Task: estimate the GAM result for Zr6NiGe2 [P-62m].
Answer: density of states within about 0.2 eV of the Fermi energy 0.901 states/eV per atom

Task: estimate the DD-PBE0 result for HfLiNaTeO6 [R3, rhombohedral].
Answer: calculated Eg (direct) 6.282 eV and median energy of optical transitions 12.69 eV

Q: What does MACE-MPA-0 (machine-learned potential) give for Au3CuMn2 [Cmmm, orthorhombic] (+2.4% shear deformation between [001] and [100]) (remark: doubtful: it relaxed to a cell whose proportions differ from the given one's by over 8%)?
A: The strain-induced change in total energy is 1.968 meV per atom and the shear component of the stress tensor is 1.609 GPa.

Task: estimate the PBEsol result for CuRh8 [I4/mmm, tetragonal].
Answer: density of states within about 0.2 eV of the Fermi energy 1.639 states/eV per atom, polycrystalline shear modulus in the Voigt-Reuss-Hill approximation 136.3 GPa, polycrystalline Young's modulus (Hill) 351.1 GPa, c11 475.9 GPa, c12 145.2 GPa and c13 205.6 GPa

Q: What does MACE-MPA-0 (machine-learned potential) give for Ta4Au [Fmmm]?
A: The average volume per atom is 18.2 A^3/atom.

Task: estimate the mTASK result for a freestanding sheet of MoWS3Se (uniaxial ΔL/L0 = -2% along the in-plane direction orthogonal to a shortest lattice vector) (remark: doubtful).
Answer: VBM depth below vacuum 5.81 eV

Q: What does TASK give for PtGeO2 [P4/nmm, tetragonal]?
A: The density of states within about 0.2 eV of the Fermi energy is 0.600 states/eV per atom.

Q: What does DSH give for Ba2ZnO3 [Immm] (+2% uniaxial strain along [100])?
A: The calculated Eg (direct) is 3.159 eV.